r2SCAN gives the (100) face of LaCu$_{2}$ (space group I4$_{1}$/amd, No. 141) (11.9 Å slab) a nearest-neighbor distance averaged over all atoms of 2.618 Å, an extent of the slab's atomic coordinates along the surface normal of 9.952 Å and a minimum interatomic distance of 2.394 Å.